Within r²SCAN, a pair made of a substitutional C impurity at the O site and the F interstitial (C_O–F_i) in quartz (SiO2) in P3221 (q = +1) (remark: such values missed their lab check) is found to have an O 1s binding energy shift from the defect-free crystal in the initial-state approximation, for one atom 2.7 Å from the defect centre (lower value of 2 site types at this distance) of 1.19 eV, an O 1s BE(defective) − BE(pristine), initial state only, single atom, higher-valued of 2 kinds of site at 2.7 Å from the defect centre of 1.36 eV, an initial-state ΔBE(O 1s) vs. defect-free crystal (single atom at r = 2.8 Å from defect center) of 1.48 eV, an initial-state ΔBE(O 1s) vs. defect-free crystal (single atom at r = 3.0 Å from defect center) of 0.71 eV, an initial-state ΔBE(O 1s) w.r.t. perfect crystal (one atom at r = 3.1 Å from defect center, 3rd highest value of 3 site types at this r) of 0.72 eV and an initial-state O 1s core-level binding-energy shift relative to the perfect crystal, averaged over 2 atoms 3.1 Å from the defect center (2nd highest value among 3 site types at that distance) of 0.84 eV. oxygen vacancy near the HfO2/Si(001) interface (within the amorphous HfO2 layer, 5.3 Å from its boundary with the upper (001) face of Si (interface 1), bonded neighbors of the site: 3 Hf) was studied in HISS (remark: one site in one model; shallow levels aren't counted; the defect moves or rebonds away from this site; a lower structure may be missing), where its charge state of lowest formation energy over the whole Si band gap equals 2 e. Within LAK on r2SCAN geometries, a Ga atom (bonded to 4 O; 3.05 Å from the defect) at an O vacancy (charge +2; the missing O was bonded to 2 In and 1 Ga; nearest metals In at 2.4 Å, In at 2.5 Å, Ga at 2.9 Å, Ga at 3.0 Å and Zn at 3.1 Å) in amorphous InGaZnO4 with a low mass density of 5.53 g cm⁻³ (remark: such values missed their lab check; a learned potential made the glass) is found to have a ⁷¹Ga quadrupolar coupling constant C_Q of -15.4 MHz. the gas-phase dissociation MoMe(CO) → Mo(CO) + CH3 was studied in PBE0-D3(BJ)//ωB97X-D3(BJ) (remark: not checked against measurements), where its ΔE_diss(0 K) equals 2.54 eV.